| compound | symmetry | case | method | result |
|---|---|---|---|---|
| ScInTe3 | P3m1 | - | PBE+D3(BJ) | formation energy per atom -0.5 eV per atom |
| Sn4S3Se5 | Cm | -3% biaxial strain in the (010) plane | rev-vdW-DF2 | distance from S to its farthest first-shell neighbor 2.649 angstrom; ε_zz (z normal to the (010) plane) 1.572 % |